DFT results

Calculations on an iron atom occupying a copper lattice site (FeCu) in cubic perovskite KCuF3 (substitution level 1/7) with HSE06 (remark: doubtful: the cells may differ in a second way, such as a distortion that only some of them made, so their differences needn't come from the stated change) yield a substitutional energy of -10.50 eV.

Calculations on a carbon atom occupying a silicon lattice site (CSi) in Sc4Si3 (space group I-43d) (substitution level 1/12) with r2SCAN+SOC yield a substitutional energy of 1.46 eV.

With PBEsol, we obtain for a germanium atom occupying a silicon lattice site (GeSi) in Fe2Si (space group P-3m1) (substitution level 1/12) a substitutional energy of 1.09 eV.

Calculations on an antimony atom occupying a tellurium lattice site (SbTe) in ScTlTe2 (space group R-3m) (substitution level 1/14) with r2SCAN+SOC (remark: doubtful: it includes the strain energy of another functional's geometry) yield a substitutional energy of 1.36 eV.

With r2SCAN, we obtain for a potassium atom occupying a barium lattice site (KBa) (next to 4 Al and 8 Ga) in ordered BaGa1.5Al0.5 (space group Fmmm) (substitution level 1/8) a substitutional energy of 1.34 eV.

With r2SCAN, we obtain for Ni substituting for Co in Sc3CoPd2 (space group P4/mmm) (1 in 4) (remark: doubtful) a substitutional energy of -0.11 eV.

With r2SCAN, we obtain for Ca substituting for Mg (next to 5 Mg, 8 Rh and 1 Sc) in Mg4ScRh5 (space group P4/mmm) (1 in 16) a substitutional energy of 0.77 eV.

With PET-MAD-S 1.6 (machine-learned potential), we obtain for Lu substituting for Sc (14-fold site) in Sc3Rh4Zn (space group R-3m) (1 in 12) a substitutional energy of 0.31 eV.

With HSE06, we obtain for a tin atom occupying an antimony lattice site (SnSb) (site 1 of 2) in ordered AlAs0.6Sb0.4 (space group Cm) (substitution level 1/6) (remark: doubtful: it includes the strain energy of another functional's geometry) a substitutional energy of 1.59 eV.

With r2SCAN, we obtain for a gallium atom occupying a silicon lattice site (GaSi) in MgRuRhSi (space group F-43m) (substitution level 1/8) a substitutional energy of 0.87 eV.

With HSE06, we obtain for Zn substituting for Cu in infinite-layer SrCuO2 (space group P4/mmm) (1 in 8) (remark: doubtful) a substitutional energy of -1.40 eV.

With PBEsol, we obtain for Ag substituting for Mn in MgMnHfSe4 (space group Imma) (1 in 4) a substitutional energy of 0.62 eV.